First-principles data

[transition-state theory on ωB97M-V//r2SCAN+rVV10] clean α-Al2O3(0001), etch step *OH + *OH → *O + H2O(g) (H2O forming from OH and a neighbouring OH; once the site has reacted with 2 HF), surface unit cell of 1.37 nm² (remark: not checked against measurements; the initial surface may have a lower form; the products lie above the transition state): log10 of the rate constant for crossing the barrier (in s⁻¹) at 25 °C = -12.4, log10 of the rate constant for crossing the barrier (in s⁻¹) at 250 °C = -1.2, log10 of the rate constant for crossing the barrier (in s⁻¹) at 600 °C = 4.8
[transition-state theory on HSE06-D3(BJ)//r2SCAN+rVV10] clean bixbyite In2O3(111), ligand transfer O* + SF4 → O-SF3* + F*, which hands F to a top In atom (originally bonded to 5 O), surface unit cell of 1.78 nm² (remark: not checked against measurements; a lower path may exist; the ligand ends on another atom): log10 of the rate coefficient in s⁻¹ for crossing the activation barrier from the adsorbed state, 150 °C = 10.3, log10 of the rate coefficient in s⁻¹ for crossing the activation barrier from the adsorbed state, 250 °C = 10.7, log10 of the rate coefficient in s⁻¹ for crossing the activation barrier from the adsorbed state, 350 °C = 11.0